DFT results

rev-vdW-DF2 gives hexagonal mercury(I) iodide (space group P63mc, No. 186) (at 0.5 GPa) an enthalpy relative to the I4/mmm structure of 272.0 meV/atom.